First-principles data

According to LAK on r²SCAN geometries, an O atom (bonded to 1 In, 1 Ga and 2 Zn; 2.95 Å from the defect) at interstitial H (charge -1; as a hydroxyl; nearest metals Zn at 2.5 Å, Ga at 2.6 Å, In at 2.7 Å, Zn at 2.8 Å and Ga at 3.0 Å) in amorphous InGaZnO₄ with a low mass density of 5.53 g cm⁻³ (remark: such values missed their lab check; a learned potential made the glass; the structure isn't a minimum in HSE06; metals trap two of the electrons, and in HSE06 such forms are almost never as stable as charge +1; includes a lasting rearrangement of the glass) has a quadrupole coupling C_Q of ¹⁷O of 2.07 MHz.